Q: What does DFT (PBEsol) give for PtCuGa6 (P-6m2) (remark: doubtful)?
A: The density of electronic states g(E) within roughly 0.2 eV on either side of the Fermi level is 0.408 states/eV per atom.

Q: What does DFT (PBE) give for CsCl-type IrAl (remark: doubtful)?
A: The density of electronic states g(E) within roughly 0.2 eV on either side of the Fermi level is 0.242 states/eV per atom.

Task: estimate the DFT (PBE) result for rhombohedral In1 O2 Ta1 (R-3m, #166) (remark: doubtful: it relaxed to a cell whose proportions differ from the given one's by over 8%).
Answer: density of electronic states g(E) within roughly 0.2 eV on either side of the Fermi level 0.552 states/eV per atom and Fermi velocity averaged over the Fermi surface 5.131 10⁵ m/s

Task: estimate the DFT (r2SCAN) result for CoCu2 (Fm-3m).
Answer: density of electronic states g(E) within roughly 0.2 eV on either side of the Fermi level 0.397 states/eV per atom, spin polarization near the Fermi level -26.87 % and largest on-site spin moment 1.922 Bohr magnetons

Task: estimate the DFT (LDA) result for a two-dimensional (2D) nanosheet of Se1 Te1 V1.
Answer: density of electronic states g(E) within roughly 0.2 eV on either side of the Fermi level 0.916 states/eV per atom, spin polarization near the Fermi level -10.36 % and largest on-site spin moment 0.388 Bohr magnetons

Q: What does DFT (LDA) give for monoclinic Ni4 Pd3 Si1 (Pm, #6) (spins alternating (010) planes)?
A: The density of electronic states g(E) within roughly 0.2 eV on either side of the Fermi level is 1.295 states/eV per atom and the largest on-site spin moment is 0.000 Bohr magnetons.

Task: estimate the DFT (PBEsol) result for orthorhombic Mn1 P2 V1 (Pmn2<sub>1</sub>, #31) (-1% uniaxial strain along [100]).
Answer: density of electronic states g(E) within roughly 0.2 eV on either side of the Fermi level 0.759 states/eV per atom, energy relative to the unstrained structure 0.806 meV atom⁻¹ and uniaxial stress σ (positive in tension) -1.969 GPa

Task: estimate the DFT (r2SCAN) result for cubic YSn<sub>3</sub> (remark: doubtful).
Answer: density of electronic states g(E) within roughly 0.2 eV on either side of the Fermi level 0.467 states/eV per atom